Simulation summary

Task: estimate the DFT (PBEsol) result for orthorhombic Ag$_2$NiPd (space group Pmmm) (FM).
Answer: magnetic moment per atom 0.1 μB per atom